{"formula": "Y2TeSe", "sg": "R3m", "case": "+1.5% uniaxial strain along [11-20]", "xc": "BEEF-vdW", "remark": "doubtful", "average Fermi velocity [10⁵ m/s]": 2.674}
{"formula": "Ca₂Pd", "sg": "I4/mmm, #139", "xc": "HISS", "average Fermi velocity [10⁵ m/s]": 6.934}
{"formula": "ordered W₀.₅Mo₀.₅Al", "sg": "Pm, #6", "case": "at the lattice parameters of WMoNi₂", "xc": "AM05", "remark": "doubtful", "average Fermi velocity [10⁵ m/s]": 5.318}
{"formula": "RuIr₃", "sg": "Pmmm, #47", "xc": "HSE06 hybrid DFT", "remark": "doubtful", "average Fermi velocity [10⁵ m/s]": 7.710}
{"formula": "Ag₃Al", "sg": "Pmm2, #25", "case": "at the lattice parameters of Ag₃In", "xc": "WC", "remark": "doubtful: the cells may differ in a second way, such as a distortion that only some of them made, so their differences needn't come from the stated change", "average Fermi velocity [10⁵ m/s]": 9.303}
{"formula": "AuIn₂", "sg": "P4/mmm, #123", "case": "at the lattice parameters of PdIn₂", "xc": "optB88-vdW", "remark": "doubtful", "average Fermi velocity [10⁵ m/s]": 10.48}
{"formula": "GaBNSb", "sg": "P3m1, #156", "case": "+2.4% (0001) biaxial strain", "xc": "DFT (PBEsol)", "average Fermi velocity [10⁵ m/s]": 3.859}
{"formula": "La₂IrNi", "sg": "R3m, #160", "xc": "r2SCAN+D3(BJ)", "remark": "doubtful", "average Fermi velocity [10⁵ m/s]": 2.544}
{"formula": "CrB-type ZrSi", "case": "-1.2% [010] uniaxial strain", "xc": "HLE17", "remark": "doubtful", "average Fermi velocity [10⁵ m/s]": 4.197}
{"formula": "CeAg₂Ga", "sg": "Fm-3m, #225", "xc": "DFT (PBEsol)", "average Fermi velocity [10⁵ m/s]": 1.567, "degree of spin polarisation around EF [%]": 63.21, "maximum local spin moment [μ_B]": 0.533, "G_Hill [GPa]": 13.21, "Young's modulus (Voigt–Reuss–Hill average) [GPa]": 37.76, "elastic constant C11 [GPa]": 107.1}
{"formula": "NbAl", "sg": "Fd-3m, #227", "case": "at the lattice parameters of WAl", "xc": "DFT-LDA", "remark": "doubtful", "average Fermi velocity [10⁵ m/s]": 4.096}
{"formula": "ZnSi", "sg": "R-3m, #166", "xc": "DFT-LDA", "remark": "doubtful", "average Fermi velocity [10⁵ m/s]": 11.41}
{"formula": "Au₂SbTe", "sg": "P-6m2, #187", "case": "at the lattice parameters of Cu₂SbTe", "xc": "r2SCAN+SOC", "remark": "doubtful", "average Fermi velocity [10⁵ m/s]": 10.46}
{"formula": "FeSi", "sg": "Pm-3m, #221", "case": "-1% (110) biaxial strain", "xc": "TM", "average Fermi velocity [10⁵ m/s]": 1.563, "E_strain [meV per atom]": 3.128, "average in-plane stress (σxx + σyy)/2 (tensile > 0) [GPa]": -4.946}
{"formula": "Ba₂LiCu", "sg": "P4/mmm, #123", "xc": "DFT (PBEsol)", "remark": "doubtful", "average Fermi velocity [10⁵ m/s]": 3.265}
{"formula": "AuGeAs₂", "sg": "C2/m, #12", "case": "external pressure of 20 GPa", "xc": "r2SCAN-L", "remark": "doubtful", "average Fermi velocity [10⁵ m/s]": 10.02}
{"formula": "Nb₂CN", "sg": "P3m1, #156", "xc": "DFT (PBEsol)", "remark": "doubtful", "average Fermi velocity [10⁵ m/s]": 3.343}
{"formula": "PtAu₃", "sg": "C2/m, #12", "case": "+2.4% (001) biaxial strain", "xc": "optB88-vdW", "average Fermi velocity [10⁵ m/s]": 7.948, "E_strain [meV per atom]": 5.603, "average in-plane stress (σxx + σyy)/2 (tensile > 0) [GPa]": 1.893}
{"formula": "Ba₂AgCu", "sg": "P4/mmm, #123", "xc": "rev-vdW-DF2", "remark": "doubtful", "average Fermi velocity [10⁵ m/s]": 3.822}
{"formula": "Lu₂PdAg", "sg": "P4/mmm, #123", "case": "at the lattice parameters of Y₂PdAg", "xc": "DFT (PBEsol)", "remark": "doubtful", "average Fermi velocity [10⁵ m/s]": 5.484}
{"formula": "TiPtNiZn", "sg": "I-4m2, #119", "case": "-1.5% [100] uniaxial strain", "xc": "DFT (PBEsol)", "average Fermi velocity [10⁵ m/s]": 1.545, "E_strain [meV per atom]": 0.627, "uniaxial stress (tension positive) [GPa]": -1.061}
{"formula": "Ti₃Sn", "sg": "Pm-3m, #221", "case": "+0.5% [111] uniaxial strain", "xc": "DFT (PBEsol)", "remark": "doubtful", "average Fermi velocity [10⁵ m/s]": 1.905}
{"formula": "Cu₂PtNi", "sg": "Pmmm, #47", "xc": "r2SCAN meta-GGA", "average Fermi velocity [10⁵ m/s]": 2.854, "G_Hill [GPa]": 61.86, "Young's modulus (Voigt–Reuss–Hill average) [GPa]": 168.3, "Poisson's ratio (Hill)": 0.361, "polycrystalline longitudinal elastic wave velocity vl [km/s]": 4.702, "polycrystalline shear wave velocity [km/s]": 2.195}
{"formula": "RuIrGa2", "sg": "P4/mmm", "xc": "DFT-LDA", "remark": "doubtful", "average Fermi velocity [10⁵ m/s]": 4.947}
{"formula": "SnAgGe", "sg": "F-43m", "case": "on the lattice of SnPtGe", "xc": "r2SCAN meta-GGA", "remark": "doubtful", "average Fermi velocity [10⁵ m/s]": 9.811}
{"formula": "CaZn₂Sn", "sg": "Fm-3m, #225", "xc": "DFT (PBEsol)", "remark": "doubtful", "average Fermi velocity [10⁵ m/s]": 6.660}
{"formula": "LaCu", "sg": "R-3m", "xc": "rSCAN", "remark": "doubtful", "average Fermi velocity [10⁵ m/s]": 2.726}
{"formula": "alpha-Ta₂C", "sg": "P-3m1, #164", "xc": "vdW-DF-C09", "remark": "doubtful", "average Fermi velocity [10⁵ m/s]": 4.083}
{"formula": "MgVPd₂", "sg": "P4/mmm, #123", "xc": "optB86b-vdW", "remark": "doubtful", "average Fermi velocity [10⁵ m/s]": 3.425}
{"formula": "MgSn", "sg": "P-6m2, #187", "case": "at the lattice parameters of InSn", "xc": "r2SCAN meta-GGA", "remark": "doubtful", "average Fermi velocity [10⁵ m/s]": 12.81}
{"formula": "hcp Ir", "sg": "P6₃/mmc, #194", "xc": "HSE06 hybrid DFT", "remark": "doubtful", "average Fermi velocity [10⁵ m/s]": 6.976}
{"formula": "Sr₂AgCu", "sg": "R3m, #160", "xc": "r2SCAN meta-GGA", "remark": "doubtful", "average Fermi velocity [10⁵ m/s]": 4.871, "ħω_p,c [eV]": 3.972, "ρλ along the c-axis [10⁻¹⁶ Ω m²]": 21.03}